DFT results

compound	symmetry	system	functional	result
ordered GaSe₀.₅S₀.₅	P6₃mc, hexagonal	carriers: holes	PBEsol, with HSE06's band energies	hole mobility μh along the most favorable axis, calculated with full matrix elements 180 cm² V⁻¹ s⁻¹; hole mobility μh in the ab plane 33 cm² V⁻¹ s⁻¹; μp ∥ c (uniaxial crystal) 180 cm² V⁻¹ s⁻¹; weighted hole mobility μ(m*_DOS/me)^(3/2) 61 cm² V⁻¹ s⁻¹; τm (holes) 22 fs; absolute value of the Seebeck coefficient S at p = 10¹⁸ cm⁻³ (p-type, same model) 420 μV K⁻¹
YRuSiH	P4/nmm	-	r²SCAN	heat of formation -0.85 eV atom⁻¹
PdY₂Te₂	P-4m2, tetragonal	-	r²SCAN+rVV10	magnetization M 0.00 Bohr magnetons per atom
CaBrCl	Pbca, orthorhombic	-	r²SCAN+rVV10	heat of formation -2.56 eV atom⁻¹
CdRh₆As₄	P-6m2, hexagonal	-	r²SCAN	volume per atom 15.3 Å³/atom
Al₂TeS₄	P4₂/mnm, tetragonal	-	HSE06	calculated Eg (direct) 3.32 eV
Pd₅MgSe	P4/mmm, tetragonal	-	GGA-PBEsol	electron-phonon resistivity at 300 K 23.7 μΩ-cm
Sn₅Au₄	R3m, rhombohedral	wavelength: 633, thickness: 10	GGA-PBEsol	average C_abs/V of a small sphere in water (λ = 400–700 nm) 9.8 μm² per μm³; average C_abs/V of a small sphere in water (λ = 700–1350 nm) 2.2 μm² per μm³; mean imaginary relative permittivity ε″ due to interband transitions in the 800–2500 nm range 60.9
PdAgCs₂I₅	Pmm2, orthorhombic	-	r²SCAN+rVV10	mh* along the heaviest direction 2.01 m₀; vertical energy spacing from the valence band edge to the next band below 0.22 eV; minimum CB to CB+1 separation ΔE_min around the CBM 3.29 eV; minimum energy spacing between the highest and second-highest valence bands near the band edge 0.10 eV; highest conduction- or valence-band effective mass m* in any direction 2.01 m₀; maximum DOS mass md* of the two carrier types 2.72 m₀
GaCuGe₂P₄	I-4, tetragonal	-	HSE06	calculated bandgap 1.36 eV
Sc₆MgS₈	P6₃mc, hexagonal	-	r²SCAN	magnetization M 0.00 Bohr magnetons per atom
ScHfBTe	P63mc	-	r²SCAN	volume per atom 19.3 Å³/atom
TaIBr₃	Immm, orthorhombic	-	the Bethe-Salpeter equation (on r²SCAN's bands)	total oscillator strength per unit volume of the lowest-energy bright exciton 0.14 per nm³; energy of the lowest singlet exciton relative to the lowest triplet 392.0 meV; BSE-calculated electron–hole binding energy of the lowest-lying spin-singlet exciton 0.922 eV; energy offset ΔE of the lowest optically bright exciton from the lowest singlet state 798 meV
ZnAsSe₃	R-3, rhombohedral	-	r²SCAN+rVV10	volume per atom 23.7 Å³/atom
Mo₂ScB₆	R-3m, rhombohedral	-	PBEsol with the coupling to phonons	Sommerfeld constant γ 14.27 mJ/(mol K²)
Pb₂LiRbTe₃	R3m, rhombohedral	-	r²SCAN	ρ_calc 5.99 g cm⁻³; decomposition energy ΔEd (compound minus competing phases) 21 meV/atom; crystal binding energy relative to isolated atoms 2.92 eV atom⁻¹